First-principles data

Formula	Space group	Case	Method	Result
NaRa2O6Br	Fm-3m, No. 225	biaxially strained by -0.5% in the (001) plane	DFT (r2SCAN)	energy relative to the unstrained cell 0.348 meV/atom; mean in-plane stress, positive in tension -0.765 GPa
ordered SrScIn0.75Ga0.25	I4mm, No. 107	uniaxially strained by +2% along [110]	PET-OMat-S (machine-learned potential)	energy relative to the unstrained cell 2.433 meV/atom; uniaxial stress, positive in tension 1.174 GPa
LuMoO4Cl	P-1	+2% biaxial strain in the (001) plane	DFT-PBEsol	energy relative to the unstrained cell 5.679 meV/atom; mean in-plane stress, positive in tension 2.669 GPa
ordered Mg0.75Zn0.25O	Pm-3m, No. 221	uniaxially strained by -1.5% along [111]	rigid-ion Morse (force field)	energy relative to the unstrained cell 1.784 meV/atom; uniaxial stress, positive in tension -4.012 GPa